Simulation summary

InAl2Sb3 (P-4m2) by DD-r²SCANH with spin-orbit coupling => lowest direct band-to-band transition energy minus band gap in DD-r2SCANH 0.00 eV
Sr3Ga3Ge2SbO14 (P321, No. 150) by DD-r²SCANH with spin-orbit coupling => lowest direct band-to-band transition energy minus band gap in DD-r2SCANH 0.12 eV
OsIrSiP7 (P21) by DD-r²SCANH with spin-orbit coupling => lowest direct band-to-band transition energy minus band gap in DD-r2SCANH 0.04 eV
Sn3BN3 (P6_3/m, No. 176) by DD-r²SCANH with spin-orbit coupling => lowest direct band-to-band transition energy minus band gap in DD-r2SCANH 0.14 eV
ZnAl2SiN4 (I-42m, No. 121) by DD-r²SCANH with spin-orbit coupling => lowest direct band-to-band transition energy minus band gap in DD-r2SCANH 0.23 eV
Ta3O7Br (Cmcm, No. 63) by DD-r²SCANH with spin-orbit coupling => lowest direct band-to-band transition energy minus band gap in DD-r2SCANH 0.00 eV
LiY2CuSe4 (P2_1/c, No. 14) by DD-r²SCANH with spin-orbit coupling => lowest direct band-to-band transition energy minus band gap in DD-r2SCANH 0.00 eV
Zn3Al5Re4O11N5 (R3m, No. 160) by DD-r²SCANH with spin-orbit coupling => lowest direct band-to-band transition energy minus band gap in DD-r2SCANH 0.04 eV
ordered Ge0.75Si0.25O2 (Cmmm, No. 65) by DD-r²SCANH with spin-orbit coupling => lowest direct band-to-band transition energy minus band gap in DD-r2SCANH 0.00 eV
Ca2NF (I4_1/amd, No. 141) by DD-r²SCANH => lowest direct band-to-band transition energy minus band gap in DD-r2SCANH 0.38 eV
Ag2HgSiSe2S2 (C2) by DD-r²SCANH with spin-orbit coupling => lowest direct band-to-band transition energy minus band gap in DD-r2SCANH 0.14 eV
BiRhWO6 (P3) by DD-r²SCANH with spin-orbit coupling => lowest direct band-to-band transition energy minus band gap in DD-r2SCANH 0.29 eV
NaScS2 (R-3m) by DD-r²SCANH => lowest direct band-to-band transition energy minus band gap in DD-r2SCANH 0.94 eV
AgCdInSe3 (Cm) by DD-r²SCANH with spin-orbit coupling => lowest direct band-to-band transition energy minus band gap in DD-r2SCANH 0.00 eV
InS (Pbca) by DD-r²SCANH with spin-orbit coupling => lowest direct band-to-band transition energy minus band gap in DD-r2SCANH 0.00 eV
Ac2S3 (Pnma) by DD-r²SCANH with spin-orbit coupling => lowest direct band-to-band transition energy minus band gap in DD-r2SCANH 0.00 eV
KSr4Al3(BO3)6 (R-3, No. 148) by DD-r²SCANH with spin-orbit coupling => lowest direct band-to-band transition energy minus band gap in DD-r2SCANH 0.00 eV
Pb4ZnBeSi4O14 (P-4, No. 81) by DD-r²SCANH with spin-orbit coupling => lowest direct band-to-band transition energy minus band gap in DD-r2SCANH 0.07 eV
LiIn5Se8 (P-42m) by DD-r²SCANH with spin-orbit coupling => lowest direct band-to-band transition energy minus band gap in DD-r2SCANH 0.00 eV
Cs4PdTe2Cl2 (Cmmm, No. 65) by DD-r²SCANH with spin-orbit coupling => lowest direct band-to-band transition energy minus band gap in DD-r2SCANH 0.86 eV
Ca6BeTh6F30 (R-3, No. 148) by DD-r²SCANH with spin-orbit coupling => lowest direct band-to-band transition energy minus band gap in DD-r2SCANH 0.04 eV
Li2Te (Pnma, No. 62) by DD-r²SCANH with spin-orbit coupling => lowest direct band-to-band transition energy minus band gap in DD-r2SCANH 0.41 eV
rock-salt MgTe by DD-r²SCANH with spin-orbit coupling => lowest direct band-to-band transition energy minus band gap in DD-r2SCANH 2.03 eV
h-BN-type ZnO by DD-r²SCANH with spin-orbit coupling => lowest direct band-to-band transition energy minus band gap in DD-r2SCANH 0.03 eV